Relaxed structures from a DFT study of Cu on Ga's site at the Ga core of the 30° Shockley partial in GaP (F-43m)

They can include metastable forms and reference structures, such as a clean host or a free molecule. Learned potentials proposed many of the starting structures, and made any amorphous part.

The defect in the dipole's cell (CuGa287P288, charge -1, net moment 1 μB), relaxed in r2SCAN:
576
Lattice="20.6184 -18.908 0.9328 19.5518 18.908 -0.8187 0 0 15.4207" pbc="T T T"
P 12.015 9.063 -0.359
Ga 27.621 9.826 -0.272
P 16.534 5.899 -0.18
Ga 25.441 6.669 -0.193
P 18.741 9.034 -0.159
P 25.411 9.028 -0.198
Ga 20.968 9.815 -0.151
Ga 14.257 9.855 -0.241
P 14.278 12.225 -0.232
P 21.069 2.741 -0.068
Ga 16.598 3.544 -0.114
Ga 23.288 3.527 -0.091
P 23.223 5.886 -0.144
Ga 18.766 6.676 -0.146
P 20.971 12.175 -0.117
Ga 16.526 12.981 -0.132
Ga 23.19 12.959 -0.142
P 23.214 15.319 -0.069
Ga 21.181 0.382 0.043
P 16.606 15.339 -0.037
Ga 18.839 16.134 -0.012
P 12.471 -0.44 0.141
Ga 14.626 0.4 0.051
Ga 25.833 -2.75 0.219
Ga 12.493 -2.807 0.279
P 30.44 -3.433 0.358
Ga 10.316 -6.06 0.454
Ga 30.42 -5.814 0.455
P 10.346 -3.744 0.459
P 8.07 -6.739 0.574
Ga 5.863 -2.789 0.691
Ga 32.726 -2.691 0.776
P 5.908 -0.41 0.826
Ga 3.759 0.425 0.933
P 39.645 -0.405 1.067
Ga 37.436 0.398 1.122
P 32.879 -0.347 1.239
P 4.059 2.774 1.159
Ga 6.327 3.547 1.22
P 6.385 5.909 1.317
Ga 33.165 3.603 1.457
P 33.199 5.954 1.488
Ga 8.64 6.672 1.495
Ga 10.897 9.875 1.547
P 9.215 -0.6 1.618
P 10.985 2.702 1.623
P 30.953 2.887 1.62
Ga 28.758 6.728 1.619
P 28.742 9.075 1.637
Ga 13.212 3.539 1.728
P 13.16 5.9 1.65
P 26.559 5.9 1.728
Ga 15.399 6.689 1.729
P 15.383 9.052 1.701
Ga 24.302 9.81 1.738
P 17.723 2.747 1.837
P 24.405 2.745 1.841
Ga 19.949 3.53 1.848
Ga 26.616 3.535 1.781
P 19.885 5.887 1.79
Ga 22.11 6.669 1.783
P 22.081 9.028 1.773
Ga 17.621 9.825 1.764
P 17.637 12.185 1.797
P 24.297 12.168 1.767
Ga 19.867 12.97 1.82
P 28.892 -0.39 1.884
Ga 24.536 0.384 1.936
P 19.924 15.331 1.908
Ga 22.147 16.13 1.889
P 15.649 -0.398 2.032
P 22.322 -0.405 1.972
Ga 11.305 0.378 1.994
Ga 17.861 0.392 1.989
P 18.013 -16.14 2.132
Ga 20.233 -15.345 2.096
P 20.232 -3.544 2.105
Ga 15.776 -2.757 2.132
Ga 22.458 -2.762 2.105
P 20.297 -12.982 2.169
Ga 15.863 -12.185 2.229
Ga 22.527 -12.196 2.176
P 22.551 -9.833 2.202
Ga 18.087 -9.045 2.206
Ga 24.788 -9.049 2.241
P 18.066 -6.686 2.188
P 24.781 -6.687 2.214
Ga 20.29 -5.903 2.17
P 13.571 -3.561 2.223
P 26.981 -3.532 2.188
Ga 29.223 -2.712 2.216
Ga 30.95 0.622 2.243
P 15.867 -9.827 2.25
Ga 13.611 -5.922 2.266
Ga 27.021 -5.893 2.277
Ga 9.191 -2.889 2.311
P 29.281 -9.857 2.384
Ga 11.418 -9.077 2.378
P 11.404 -6.726 2.403
P 31.536 -6.656 2.426
Ga 6.958 -5.961 2.515
Ga 33.791 -5.896 2.633
P 6.976 -3.608 2.565
Ga 7.214 0.393 2.634
P 33.841 -3.537 2.721
Ga 36.106 -2.778 2.827
P 2.734 -0.408 2.866
Ga 0.533 0.402 2.924
P 36.342 -0.417 3.036
Ga 34.145 0.357 3.138
P 7.498 2.713 3.135
P 34.249 2.752 3.341
Ga 32.096 6.718 3.436
Ga 9.778 3.451 3.475
P 9.774 5.84 3.455
P 29.857 6.017 3.548
P 12.015 9.049 3.503
Ga 29.887 3.691 3.558
Ga 12.013 6.672 3.555
Ga 14.259 9.834 3.622
Ga 27.633 9.832 3.583
P 14.279 12.198 3.642
P 14.348 2.745 3.699
P 27.727 2.754 3.702
Ga 16.587 3.532 3.743
P 16.527 5.891 3.672
P 23.23 5.889 3.71
Ga 18.761 6.673 3.709
Ga 25.448 6.679 3.66
P 18.741 9.032 3.693
P 25.417 9.038 3.656
Ga 20.97 9.818 3.703
P 20.982 12.18 3.736
Ga 16.521 12.972 3.729
Ga 23.205 12.969 3.711
Ga 27.808 0.367 3.83
P 21.074 2.743 3.785
Ga 23.291 3.528 3.763
P 16.575 15.332 3.826
P 23.26 15.334 3.784
Ga 18.812 16.128 3.847
P 19.002 -0.401 3.909
P 25.607 -0.407 3.902
Ga 14.473 0.395 3.929
Ga 21.211 0.386 3.89
P 21.332 -16.138 4.019
Ga 23.569 -15.34 4.027
Ga 19.112 -2.759 4.023
P 12.23 -0.416 4.039
Ga 16.902 -15.351 4.077
P 16.961 -12.985 4.141
P 23.64 -12.979 4.108
Ga 19.182 -12.197 4.105
P 19.198 -9.833 4.13
Ga 21.426 -9.049 4.126
P 21.411 -6.688 4.106
Ga 16.952 -5.907 4.117
Ga 23.645 -5.908 4.127
P 16.898 -3.548 4.056
P 23.589 -3.549 4.055
Ga 12.439 -2.77 4.139
Ga 25.825 -2.758 4.085
Ga 25.883 -12.196 4.168
P 25.916 -9.83 4.183
Ga 14.758 -9.054 4.19
P 14.737 -6.698 4.178
P 28.174 -6.663 4.233
P 30.443 -3.442 4.23
P 12.545 -9.846 4.275
Ga 28.162 -9.039 4.286
Ga 10.261 -5.904 4.319
Ga 30.42 -5.828 4.321
P 10.222 -3.511 4.33
P 8.062 -6.72 4.43
Ga 5.937 -2.789 4.541
P 6.187 -0.421 4.636
Ga 32.737 -2.737 4.667
Ga 31.011 0.617 4.729
Ga 3.937 0.397 4.756
P 39.579 -0.41 4.939
Ga 37.375 0.392 5.013
P 4.088 2.76 5.005
P 33.061 -0.417 5.089
Ga 6.344 3.534 5.061
P 6.393 5.9 5.162
Ga 33.186 3.599 5.294
P 33.207 5.95 5.344
Ga 8.643 6.668 5.344
P 30.988 2.865 5.436
Ga 10.895 9.869 5.405
P 10.941 2.675 5.503
P 13.149 5.878 5.512
Ga 28.756 6.731 5.5
P 28.741 9.077 5.501
Ga 13.192 3.511 5.594
Ga 26.609 3.538 5.618
P 19.885 5.888 5.643
P 26.555 5.902 5.583
Ga 15.394 6.668 5.585
Ga 22.11 6.668 5.636
P 15.385 9.028 5.556
P 22.078 9.026 5.627
Ga 17.621 9.816 5.618
Ga 24.299 9.806 5.594
P 17.642 12.176 5.649
P 24.29 12.162 5.628
P 29.065 -0.346 5.734
P 17.727 2.749 5.688
P 24.399 2.744 5.697
Ga 19.951 3.53 5.701
Ga 19.87 12.967 5.67
Ga 22.15 16.134 5.727
P 15.669 -0.404 5.828
P 22.302 -0.407 5.842
Ga 17.875 0.393 5.809
Ga 24.51 0.383 5.819
P 19.926 15.329 5.75
P 17.995 -16.145 5.992
Ga 20.219 -15.346 5.956
P 20.29 -12.983 6.026
Ga 22.52 -12.191 6.034
P 18.063 -6.687 6.048
Ga 20.287 -5.905 6.028
P 13.574 -3.567 6.045
P 20.226 -3.546 5.964
P 26.997 -3.518 6.044
Ga 15.778 -2.762 5.972
Ga 22.451 -2.764 5.962
Ga 11.174 0.368 6.044
Ga 15.867 -12.185 6.085
P 15.867 -9.827 6.11
P 22.549 -9.829 6.057
Ga 18.087 -9.046 6.064
Ga 24.787 -9.044 6.1
P 24.785 -6.681 6.069
Ga 13.616 -5.926 6.106
Ga 27.027 -5.884 6.137
Ga 29.246 -2.686 6.092
P 29.281 -9.861 6.238
Ga 11.419 -9.083 6.202
P 11.407 -6.733 6.195
P 31.531 -6.663 6.289
Ga 6.951 -5.973 6.382
Ga 9.158 -2.887 6.379
Ga 33.786 -5.909 6.505
P 6.951 -3.625 6.46
P 33.82 -3.552 6.617
Ga 36.08 -2.779 6.702
P 2.762 -0.401 6.656
Ga 0.552 0.399 6.735
Ga 7.082 0.411 6.687
P 36.266 -0.412 6.935
P 7.46 2.74 7.012
P 9.155 -0.595 7.064
Ga 34.051 0.399 7.079
P 34.232 2.771 7.211
Ga 9.754 3.47 7.345
P 9.765 5.851 7.313
Ga 32.091 6.714 7.292
Ga 29.897 3.579 7.398
P 29.874 5.942 7.395
Ga 12.008 6.674 7.411
P 12.014 9.048 7.359
Ga 27.621 9.826 7.44
P 27.71 2.767 7.548
P 16.533 5.898 7.531
Ga 25.44 6.669 7.517
P 25.41 9.028 7.512
Ga 14.264 9.82 7.473
P 14.293 12.173 7.489
Ga 27.893 0.412 7.638
P 14.371 2.745 7.553
P 21.068 2.741 7.642
Ga 16.598 3.543 7.597
Ga 23.287 3.527 7.619
P 23.222 5.886 7.566
Ga 18.765 6.676 7.564
P 18.739 9.033 7.551
Ga 20.966 9.815 7.559
P 20.97 12.174 7.593
Ga 16.527 12.969 7.577
Ga 23.189 12.958 7.568
P 23.213 15.318 7.641
P 25.67 -0.396 7.731
P 16.589 15.325 7.675
Ga 18.824 16.127 7.697
P 18.963 -0.4 7.771
Ga 14.626 0.4 7.762
Ga 21.179 0.382 7.753
P 21.336 -16.142 7.865
Ga 16.897 -15.357 7.943
Ga 23.574 -15.344 7.87
P 16.882 -3.544 7.913
P 23.589 -3.544 7.904
Ga 19.1 -2.758 7.879
Ga 25.823 -2.752 7.932
P 12.471 -0.44 7.851
P 16.958 -12.99 8
P 23.641 -12.984 7.954
Ga 19.179 -12.2 7.963
Ga 25.886 -12.207 8.017
P 19.199 -9.836 7.986
P 25.915 -9.839 8.037
Ga 14.746 -9.053 8.046
Ga 21.426 -9.05 7.983
P 14.721 -6.693 8.036
P 21.412 -6.689 7.961
Ga 16.94 -5.905 7.974
Ga 23.645 -5.904 7.981
Ga 12.493 -2.807 7.989
P 12.527 -9.833 8.131
Ga 28.158 -9.044 8.141
P 28.167 -6.669 8.091
P 30.421 -3.449 8.104
Ga 10.315 -6.06 8.165
Ga 30.412 -5.83 8.186
P 10.346 -3.745 8.17
P 8.069 -6.74 8.285
Ga 5.863 -2.789 8.402
P 5.907 -0.411 8.537
Ga 32.71 -2.752 8.59
Ga 3.757 0.424 8.643
P 39.634 -0.411 8.78
Ga 37.418 0.378 8.852
P 4.058 2.773 8.869
Ga 6.326 3.546 8.93
P 32.884 -0.395 8.975
P 6.383 5.907 9.028
Ga 33.167 3.574 9.18
P 33.2 5.933 9.202
Ga 8.638 6.67 9.206
P 9.215 -0.601 9.328
P 10.985 2.7 9.334
P 30.953 2.862 9.334
Ga 28.76 6.721 9.329
P 28.743 9.07 9.347
Ga 10.893 9.877 9.26
Ga 13.212 3.537 9.441
P 13.161 5.897 9.365
P 26.558 5.899 9.436
Ga 15.401 6.684 9.445
P 15.385 9.043 9.422
Ga 24.3 9.81 9.449
P 17.722 2.748 9.548
P 24.404 2.743 9.55
Ga 26.615 3.536 9.49
P 19.884 5.888 9.501
Ga 22.109 6.67 9.494
P 22.079 9.029 9.483
Ga 17.621 9.824 9.476
P 17.637 12.183 9.511
P 24.295 12.168 9.478
Ga 19.865 12.968 9.531
P 28.897 -0.406 9.608
Ga 24.536 0.382 9.646
Ga 19.948 3.53 9.558
P 19.92 15.329 9.614
Ga 22.143 16.129 9.597
P 15.648 -0.399 9.742
P 22.32 -0.406 9.68
Ga 11.305 0.378 9.705
Ga 17.86 0.393 9.7
P 18.003 -16.156 9.847
Ga 20.223 -15.353 9.809
P 20.229 -3.546 9.815
Ga 15.776 -2.758 9.843
Ga 22.455 -2.763 9.815
P 20.291 -12.989 9.88
Ga 15.859 -12.192 9.942
Ga 22.522 -12.201 9.888
P 22.546 -9.838 9.912
Ga 18.085 -9.049 9.916
P 18.064 -6.689 9.898
P 24.772 -6.692 9.924
Ga 20.288 -5.905 9.88
P 13.571 -3.562 9.934
P 26.957 -3.537 9.892
P 15.865 -9.833 9.961
Ga 24.782 -9.053 9.953
Ga 13.611 -5.923 9.976
Ga 27.01 -5.895 9.992
Ga 9.19 -2.889 10.021
Ga 29.202 -2.741 9.982
Ga 30.963 0.598 9.983
P 29.279 -9.86 10.096
Ga 11.418 -9.079 10.087
P 11.404 -6.727 10.113
P 31.538 -6.661 10.142
Ga 6.956 -5.961 10.225
Ga 33.8 -5.895 10.327
P 6.975 -3.608 10.275
Ga 7.214 0.394 10.343
P 33.801 -3.578 10.518
Ga 36.049 -2.823 10.545
P 2.732 -0.409 10.576
Ga 0.53 0.398 10.634
P 36.328 -0.452 10.762
P 7.499 2.713 10.845
Ga 34.119 0.284 10.915
P 34.24 2.711 11.068
Ga 32.096 6.713 11.143
Ga 9.778 3.453 11.186
P 9.775 5.842 11.165
P 12.016 9.054 11.214
Ga 29.887 3.677 11.27
P 29.859 6.007 11.257
Ga 12.013 6.678 11.266
Ga 14.258 9.845 11.337
Ga 27.632 9.831 11.291
P 14.349 2.745 11.411
P 27.722 2.754 11.411
P 16.527 5.892 11.389
P 23.229 5.889 11.419
Ga 18.761 6.674 11.421
Ga 25.447 6.679 11.369
P 18.741 9.034 11.406
P 25.417 9.038 11.366
Ga 20.969 9.819 11.415
P 14.278 12.205 11.352
P 20.981 12.181 11.447
Ga 16.518 12.977 11.442
Ga 23.204 12.969 11.422
Ga 27.801 0.37 11.536
P 21.074 2.743 11.495
Ga 16.588 3.533 11.457
Ga 23.291 3.528 11.472
P 16.577 15.333 11.537
P 23.258 15.335 11.493
P 19.002 -0.402 11.619
P 25.602 -0.41 11.61
Ga 14.473 0.395 11.641
Ga 21.211 0.385 11.599
Ga 18.807 16.125 11.553
P 21.331 -16.141 11.728
Ga 23.567 -15.341 11.736
Ga 19.113 -2.76 11.734
P 12.23 -0.416 11.75
Ga 16.888 -15.368 11.792
P 23.639 -12.98 11.818
Ga 19.176 -12.204 11.816
P 19.195 -9.839 11.841
Ga 21.423 -9.052 11.837
P 21.407 -6.691 11.817
Ga 16.952 -5.908 11.827
Ga 23.641 -5.91 11.838
P 23.582 -3.551 11.765
P 16.899 -3.549 11.767
Ga 12.439 -2.77 11.849
Ga 25.817 -2.763 11.795
P 16.955 -12.997 11.853
Ga 25.881 -12.195 11.878
P 25.915 -9.83 11.893
Ga 14.757 -9.055 11.899
P 14.736 -6.699 11.888
P 28.176 -6.659 11.938
P 30.49 -3.395 11.899
P 12.544 -9.849 11.983
Ga 28.16 -9.031 11.994
Ga 10.26 -5.903 12.029
Ga 30.411 -5.76 12.009
P 10.222 -3.51 12.04
P 8.061 -6.721 12.139
Ga 5.935 -2.789 12.25
P 6.188 -0.421 12.346
Cu 32.731 -2.743 12.369
Ga 3.939 0.398 12.464
Ga 31.022 0.6 12.492
P 39.581 -0.412 12.65
Ga 37.374 0.384 12.723
P 4.09 2.762 12.714
Ga 6.346 3.538 12.771
P 33.013 -0.505 12.864
P 6.397 5.905 12.871
Ga 33.181 3.601 13.001
P 33.205 5.953 13.052
Ga 8.646 6.679 13.053
Ga 10.899 9.902 13.106
P 10.942 2.677 13.214
P 30.983 2.864 13.157
P 13.15 5.883 13.223
Ga 28.755 6.731 13.206
P 28.741 9.077 13.209
Ga 13.193 3.515 13.305
Ga 26.607 3.539 13.328
P 26.555 5.903 13.292
Ga 15.393 6.677 13.3
Ga 22.111 6.668 13.346
P 15.383 9.04 13.273
P 22.079 9.027 13.338
Ga 17.621 9.821 13.331
Ga 24.299 9.806 13.304
P 24.29 12.163 13.338
P 29.045 -0.345 13.436
P 17.728 2.748 13.4
P 24.398 2.744 13.407
Ga 19.953 3.53 13.411
P 19.886 5.888 13.354
P 17.641 12.18 13.363
Ga 19.869 12.97 13.383
Ga 22.15 16.135 13.437
P 15.67 -0.404 13.539
Ga 17.876 0.392 13.52
Ga 24.506 0.383 13.525
P 19.927 15.332 13.459
P 22.3 -0.408 13.552
P 17.997 -16.149 13.701
Ga 20.218 -15.346 13.664
P 20.29 -12.983 13.736
Ga 22.52 -12.19 13.743
Ga 20.287 -5.905 13.739
P 20.227 -3.546 13.677
Ga 15.779 -2.762 13.682
Ga 22.452 -2.765 13.675
Ga 29.259 -2.693 13.732
Ga 15.865 -12.185 13.794
P 15.867 -9.826 13.82
P 22.549 -9.829 13.767
Ga 18.087 -9.046 13.774
Ga 24.787 -9.043 13.809
P 18.063 -6.686 13.759
P 24.786 -6.68 13.779
Ga 13.616 -5.926 13.816
Ga 27.028 -5.877 13.837
P 13.574 -3.566 13.755
P 26.997 -3.514 13.751
Ga 11.174 0.369 13.755
P 29.287 -9.849 13.945
Ga 11.418 -9.082 13.909
P 11.407 -6.732 13.904
P 31.536 -6.626 13.976
Ga 6.951 -5.972 14.092
Ga 9.157 -2.886 14.089
Ga 33.78 -5.818 14.179
P 6.951 -3.624 14.169
P 33.842 -3.445 14.245
Ga 36.087 -2.762 14.415
P 2.767 -0.401 14.365
Ga 0.56 0.402 14.44
Ga 7.083 0.413 14.398
P 36.264 -0.392 14.649
Ga 34.04 0.44 14.741
P 7.461 2.742 14.722
P 9.156 -0.594 14.775
P 34.238 2.799 14.921
P 9.767 5.857 15.022
Ga 32.088 6.723 14.998
Ga 9.756 3.475 15.055
Ga 29.892 3.594 15.105
P 29.871 5.953 15.106
Ga 12.01 6.685 15.118
Ga 27.881 0.415 15.331
P 14.372 2.745 15.263
P 27.708 2.771 15.258
P 25.663 -0.394 15.441
P 18.964 -0.4 15.482
P 21.341 -16.139 15.573
Ga 16.904 -15.346 15.648
Ga 23.577 -15.342 15.579
P 16.882 -3.543 15.624
P 23.596 -3.542 15.619
Ga 19.101 -2.758 15.591
P 16.962 -12.98 15.709
P 23.645 -12.98 15.664
Ga 19.183 -12.194 15.673
Ga 25.889 -12.203 15.726
P 19.202 -9.832 15.696
P 25.919 -9.834 15.746
Ga 21.429 -9.046 15.693
P 14.722 -6.691 15.746
P 21.416 -6.686 15.672
Ga 16.941 -5.904 15.684
Ga 23.649 -5.902 15.691
P 12.526 -9.826 15.839
Ga 14.747 -9.05 15.755
Ga 28.163 -9.036 15.847
P 28.175 -6.66 15.795
